Crystal; Space group; System; Functional; avg. NN distance r_NN [Å]; Average of the 4 shortest interatomic distances from the Sn site [Å]
ordered Sn0.5Si0.5C; P3m1; on the lattice of PbSiC2; PBEsol; 2.017; 2.165